Simulation summary

crystal  symmetry  functional  electron effective mass [m₀]
Ba2 H6 Zn1  P-3m1  DFT-r2SCAN  0.38
Cd1 Li1 Rb1 S2  I-4m2  M11-L  0.28